Calculated properties

Formula & Case & Theory & Remark & Result \\
\hline
Ni2Al3 thermal ALD (Ni(CH2CHCH2)2/purge/AlH3(N(CH3)3)/purge) on Al-terminated Ni2Al3(10-11) & doses: 10 Pa for 2 s then 100 Pa for 10 s, with 5 s purges & a mean-field microkinetic model on rev-vdW-DF2 (worse than guessing on published processes) & this model missed its lab check; growth from the precursor alone may be false; the precursor already loosens a ligand as it lands; the model has no sink for the precursor's carbon, so any that stays limits growth; by-products leave only because the model's crowding weakens their binding; the cycles deposit an excess of the co-reactant's metal, off the film's composition, with solid C favoured; the co-reactant alone keeps depositing its own metal & net Al atom uptake per ALD cycle at 100 °C 4700 atoms/nm²; net Ni atom uptake per ALD cycle at 100 °C 0.77 atoms/nm² \\
thermal ALD of ZrAl3 from ZrI4 followed by AlCl3 and then H2 on the Al-terminated D023 ZrAl3(110) surface & doses: 10 Pa for 2 s then 100 Pa for 10 s then 100 Pa for 10 s, with 5 s purges & a mean-field microkinetic model on optB88-vdW//rev-vdW-DF2 (worse than guessing on published processes) & this model missed its lab check; etching; that may be false, as this functional puts deposition too far uphill; the amount may depend on the film's assumed reach & net Al atom uptake per ALD cycle at 300 °C -2.6 atoms/nm²; net Zr atom uptake per ALD cycle at 300 °C -0.88 atoms/nm²; net Al atom uptake per ALD cycle at 400 °C -11 atoms/nm²; net Zr atom uptake per ALD cycle at 400 °C -3.8 atoms/nm² \\
thermal ALD of CuAl2 on Al/Cu-terminated θ-CuAl2(101) from Cu(P(CH3)3)Cp, then Al(CH3)3, then H2 & doses: 10 Pa for 2 s then 100 Pa for 10 s then 100 Pa for 10 s, with 5 s purges & a mean-field microkinetic model on rev-vdW-DF2 (worse than guessing on published processes) & this model missed its lab check; the precursor already loosens a ligand as it lands; the model has no sink for the precursor's carbon, so any that stays limits growth; saturation is unsure, as dense layers rebuild the surface; self-limited growth, off the film's composition; the amount may depend on the film's assumed reach & net Al atom uptake per ALD cycle at 300 °C 25 atoms/nm²; net Cu atom uptake per ALD cycle at 300 °C 25 atoms/nm²; net Al atom uptake per ALD cycle at 400 °C 29 atoms/nm²; net Cu atom uptake per ALD cycle at 400 °C 28 atoms/nm² \\
thermal ALD of RuAl on Al/Ru-terminated RuAl(110) from Ru(dmbd)(CO)3, then AlH3(N(CH3)3) & doses: 10 Pa for 2 s then 100 Pa for 10 s, with 5 s purges, dmbd: 2,3-dimethylbutadiene & a mean-field microkinetic model on rev-vdW-DF2 (worse than guessing on published processes) & this model missed its lab check; the model has no sink for the precursor's carbon, so any that stays limits growth; the cycles deposit an excess of the co-reactant's metal, off the film's composition, with solid C favoured; the co-reactant alone keeps depositing its own metal & net Al atom uptake per ALD cycle at 300 °C 1.2e+07 atoms/nm²; net Ru atom uptake per ALD cycle at 300 °C 2.0 atoms/nm²; net Al atom uptake per ALD cycle at 400 °C 1.1e+07 atoms/nm²; net Ru atom uptake per ALD cycle at 400 °C 1.8 atoms/nm² \\
thermal ALD of CuAl on Al/Cu-terminated η2-CuAl(001) (axes b < c < a) from Cu(hfac)2, then AlH3(N(CH3)3) & doses: 10 Pa for 2 s then 100 Pa for 10 s, with 5 s purges, hfac: hexafluoroacetylacetonate & a mean-field microkinetic model on optB88-vdW//rev-vdW-DF2 (worse than guessing on published processes) & this model missed its lab check; the precursor already loosens a ligand as it lands; the model has no sink for the precursor's carbon, so any that stays limits growth; some by-products' volatility is assumed; saturation is unsure, as dense layers rebuild the surface; the cycles deposit an excess of the co-reactant's metal, off the film's composition, with solid Al2O3 favoured; the co-reactant alone keeps depositing its own metal & net Al atom uptake per ALD cycle at 400 °C 8.8e+06 atoms/nm²; net Cu atom uptake per ALD cycle at 400 °C 0.27 atoms/nm² \\
thermal ALD of NiAl on Al-terminated NiAl(100) using Ni(CH2CHCH2)2, Al(CH3)3 and H2 in sequence & doses: 10 Pa for 2 s then 100 Pa for 10 s then 100 Pa for 10 s, with 5 s purges & a mean-field microkinetic model on r²SCAN+rVV10//rev-vdW-DF2 (worse than guessing on published processes) & this model missed its lab check; growth from the precursor alone may be false; the model has no sink for the precursor's carbon, so any that stays limits growth; no growth of NiAl, with solid C favoured; that may be false, as this functional puts deposition too far uphill; the co-reactant alone keeps depositing its own metal & net Al atom uptake per ALD cycle at 300 °C 0.76 atoms/nm²; net Ni atom uptake per ALD cycle at 300 °C 0.00 atoms/nm² \\